dried amorphous SiO2, with strained, exposed Si and 1.4 free OH per nm², N atom (in C6H16HfN2; bonded to 2 C and Hf, and to Si of the surface) of reacted Hf(NEtMe)4 (split into C6H16HfN2 (on O and Si) and 2 × C3H8N (on Si)), coverage 0.69 per nm² by PBEsol ΔSCF on r2SCAN+rVV10 geometries (remark: not checked against measurements; one small patch, and a learned potential made the glass; the surface is metastable, as it has a lower form; other products may be lower) → N 1s core-level shift relative to N bonded to 2 C and one Hf in gas-phase Hf(NEtMe)4 1.69 eV
β-Si3N4 [No. 176], P dopant on a Si site, charge +1, atom: N with 1 P at 1.65 Å and 2 Si at 1.78 Å, 1.7 Å from the defect by HSE06 ΔSCF on r2SCAN geometries (remark: such values missed their lab check) → N 1s XPS chemical shift vs. the equivalent site in the defect-free crystal 1.44 eV, N 1s binding energy minus its site-averaged value in the defect-free lattice 1.14 eV